First-principles data

[GGA-PBEsol] O interstitial in a stack of monoclinic HfO₂(001) between two Ti₃AlC(001) electrodes, at interface 1, 1.9 Å away from the last atomic plane of the electrode, 7.5×10¹³ cm⁻² (remark: one site in one model; not checked against measurements): defect formation energy, E_F set by the metal electrode, μ from the total energy of the O₂ molecule = -5.31 eV
[r²SCAN] the Si vacancy on Rh/Si-terminated MnP-type RhSi(010), ideal cut (remark: not checked against measurements): effective energy of formation at 300 °C with respect to the bulk stoichiometric crystal = 0.78 eV